R-3m RbSmS2(10-14) on P63/m LaBr3(10-10)
functional: r2SCAN+rVV10
work of separation: 0.359 J/m²
shortest distance across: 2.91 Å
interface dipole: -1.41 eV

KMnF3(110) (Pm-3m)/GaSb(110) (F-43m) junction, lattice match 2
functional: r2SCAN+rVV10
work of separation: 0.706 J/m²
shortest distance across: 2.03 Å
interface dipole: -1.03 eV

Fm-3m MgO(100) on Pm-3m RbGeI3(100)
functional: r2SCAN+rVV10
work of separation: 0.270 J/m²
shortest distance across: 2.11 Å
interface dipole: -2.21 eV

TlSe(100) (I4/mcm)/CaAgP(10-10) (P-62m) junction
functional: r2SCAN+rVV10
work of separation: 1.15 J/m²
shortest distance across: 2.32 Å
interface dipole: 2.26 eV

P21/m MoTe2(001) on I4/mmm HfH2(101)
functional: r2SCAN+rVV10
work of separation: 0.888 J/m²
shortest distance across: 2.50 Å
contact potential: 0.972 eV

rutile-type TiO2(101) covered by Au(001)
functional: r2SCAN+rVV10
remark: this method failed a lab check: a work of adhesion's change between two substrates
work of separation: 0.740 J/m²
work of adhesion (at most twice the metal's surface energy): 0.737 J/m²
contact angle: 118 degrees
experimental value: Au on TiO2: work of adhesion = 0.54 J/m² ((110) face, solid metal particles, ultrahigh vacuum, GISAXS particle shape)

ScPdSb(110) (F-43m)/MoTe2(0001) (P63/mmc) junction
functional: r2SCAN+rVV10
work of separation: 0.648 J/m²
shortest distance across: 2.68 Å
interface dipole: -0.0866 eV

Ti5Si4(101) (P41212)/TiSi(001) (Pnma) junction
functional: r2SCAN+rVV10
work of separation: 3.32 J/m²
shortest distance across: 2.26 Å
contact potential: 0.489 eV

R-3m Bi2GeTe4(0001) on Fm-3m Cs2SnCl6(111)
functional: r2SCAN+rVV10
work of separation: 0.198 J/m²
shortest distance across: 3.71 Å
interface dipole: 0.187 eV

NiSi(111) (Pnma)/SnSb2Te4(0001) (R-3m) junction
functional: r2SCAN+rVV10
remark: this method failed a lab check: work of separation
work of separation: 1.20 J/m²

C(0001) (P63/mmc)/NbSb2(001) (C2/m) junction, lattice match 4
functional: r2SCAN+rVV10
work of separation: 0.556 J/m²
shortest distance across: 2.38 Å
contact potential: 0.399 eV

V3Sb(110) (Pm-3n)/SrHg(110) (Pm-3m) junction
functional: r2SCAN+rVV10
work of separation: 2.13 J/m²
shortest distance across: 2.64 Å
contact potential: 0.923 eV

Pd(111) (Fm-3m)/Ba3P2O8(0001) (R-3m) junction
functional: r2SCAN+rVV10
remark: this method failed a lab check: work of separation
work of separation: 0.653 J/m²

MgGeAs2(001) (I-42d)/BiOF(001) (P4/nmm) junction
functional: r2SCAN+rVV10
work of separation: 0.717 J/m²
shortest distance across: 1.93 Å
interface dipole: 0.771 eV

CaWO4(112) covered by Pt(111)
functional: r2SCAN+rVV10
remark: this method failed a lab check: a work of adhesion's change between two substrates
work of separation: 0.680 J/m²
work of adhesion (at most twice the metal's surface energy): 0.682 J/m²
contact angle: 133 degrees

Li(110) (Im-3m)/Bi2Te3(0001) (R-3m) junction
functional: r2SCAN+rVV10
remark: this method failed a lab check: work of separation
work of separation: 2.61 J/m²